formula, symmetry, system, method, remark, result, measured
(10-10)-oriented Ti2NbAl3 surface, #164, 3.9 Å film, DFT (PBEsol), -, average distance from each atom to its closest neighbor 2.669 Å; slab thickness between the outermost nuclei 2.717 Å; shortest interatomic distance 2.641 Å, -
Mg3ZnO4, #221, -, DFT (PBEsol), -, total (electronic + ionic) dielectric constant 12.7, -
(0 0 1)-oriented Mo2CoS4 surface, #12, 10.8 Å film, DFT (PBE), -, electron work function 5.16 eV, -
TaMoS2Se2, #187, "phosphorus-for-sulfur substitution (P_S), 1 in 8", PBE+D3(BJ), -, unit-cell edge length a 3.295 Å; lattice parameter c 12.21 Å; mean dopant-site bond length (CN = 3) 2.462 Å; change in cell volume per atom -0.446 %, -
CsK3Cl4, #229, -, DFT (PBE), -, Hill-averaged shear modulus G_H 8.50 GPa; Young's modulus (Voigt–Reuss–Hill average) 21.92 GPa; Γ-point frequency of the computational cell's topmost phonon branch 144.8 cm^-1; ΔH_mix relative to CsCl (Pm-3m) and KCl (Pm-3m) 26.51 meV per atom; Poisson's ratio ν_H in the Hill approximation 0.290; longitudinal sound velocity v_l (polycrystalline) 3.306 km s⁻¹, -
W3S4Se2, #8, -, rev-vdW-DF2, doubtful, electron band mass 0.53 m_0, -
InGaO3, #8, "fluorine-for-oxygen substitution (F_O) (next to 2 Ga), 1 in 18", DFT (PBE), -, calculated widest band gap in the vicinity of the Fermi level 0.926 eV; calculated ε(lowest unoccupied) − ε(highest occupied) 0.000 eV, "undoped InGaO3 (β-Ga2O3 type, C2/m): band gap = 3.3 eV (approximate)"
PdSeS, #14, -, DFT (PBEsol), -, DOS near E_F (about ±0.4 eV) 0.246 states/eV per atom, -
DyMn2Si2, I4/mmm, -, MACE-MPA-0 (machine-learned potential), -, formation energy from the elements -0.67 eV per atom, -
Al4As3P, #215, -, GFN1-xTB (tight binding), -, Hill-averaged shear modulus G_H 30.42 GPa; Young's modulus (Voigt–Reuss–Hill average) 79.49 GPa; Γ-point frequency of the computational cell's topmost phonon branch 386.2 cm^-1; ΔH_mix relative to AlP (F-43m) and AlAs (F-43m) -20.06 meV per atom; Poisson's ratio ν_H in the Hill approximation 0.306; empirical Vickers hardness estimate 4.594 GPa, -
HfTiO4 (hafnium titanate), #7, -, DFT (PBEsol), -, unit-cell edge length a 5.602 Å; b-axis length 4.721 Å; lattice parameter c 5.636 Å; mass per unit volume 7.055 g/cc; average distance from each atom to its closest neighbor 1.932 Å; β (conventional cell) 113.5 °, HfTiO4 (Pbcn): density = 7.21 g/cm³
In2PAs, #156, -, DFT (PBEsol), -, unit-cell edge length a 4.219 Å; lattice parameter c 6.934 Å; mass per unit volume 5.212 g/cc; average distance from each atom to its closest neighbor 2.571 Å; average distance from As to its 4 nearest neighbors 2.615 Å, -
Zn2BVAs4, #82, -, PET-OMAD-S (machine-learned potential), -, lowest zone-centre optic mode frequency (negative when imaginary) 61.19 cm^-1, -
(0 1 0)-oriented WRuO4 surface, #65, 3.4 Å film, DFT (PBEsol), -, average distance from each atom to its closest neighbor 1.938 Å; slab thickness between the outermost nuclei 2.600 Å; shortest interatomic distance 1.905 Å, -
Na3AgTa2Sb2O12, R3, -, DFT (PBE), -, formation energy from the elements -1.95 eV per atom, -
monoclinic strontium acetylide, -, "neutral carbon vacancy (V_C), 24-atom cell", r2SCAN meta-GGA, -, average outward displacement of the defect's nearest neighbors -0.601 Å; maximum host-atom displacement 0.605 Å, -
O3-type NaCrS2, R-3m, "(11-20) surface, 8.8 Å film", DFT-LDA, -, electron work function 4.29 eV, -
(1 0 0)-oriented Ti2GaSeS2 surface, #5, 10.6 Å film, DFT (PBEsol), -, average distance from each atom to its closest neighbor 2.424 Å; slab thickness between the outermost nuclei 10.06 Å; shortest interatomic distance 2.261 Å, -
(11-20)-oriented CdInAlO4 surface, #160, 5.0 Å film, DFT (PBEsol), -, ionization potential 5.69 eV, -
cubic palladium diselenide, -, "arsenic-for-selenium substitution (As_Se), 1 in 16", r2SCAN meta-GGA, -, DOS near E_F (about ±0.4 eV) 0.529 states/eV per atom, -
InGaSe2, #160, "neutral indium vacancy (V_In), 28-atom cell, from the pure elements", PBE+D3, doubtful: it includes the strain energy of another functional's geometry, formation energy 2.91 eV, -
TaWCN, Cm, -, r2SCAN+rVV10, doubtful: it includes the strain energy of another functional's geometry, formation energy from the elements -0.74 eV per atom, -
(11-20)-oriented 2H-carborundum surface, #186, "6.2 Å film, hydrogen-capped", r2SCAN meta-GGA, -, calculated band gap 3.84 eV, "bulk SiC (2H, P63mc): band gap = 3.33 eV (indirect)"
In3Ga2Sb5, C2, -, DFT (PBEsol), -, calculated band gap 0.00 eV, -